Calculated properties

When the RbSb$_{2}$(110) surface in No. 12 (4.0 Å film) is calculated with PBEsol, the work function is 3.26 eV.
We ran GFN1-xTB (tight binding) on a neutral Si-site vacancy (site 4 of 6) in NbSi$_{3}$C$_{4}$ in No. 6 (32-atom cell) and found that its density of states within about 0.4 eV of the Fermi level is 0.392 states/eV per atom.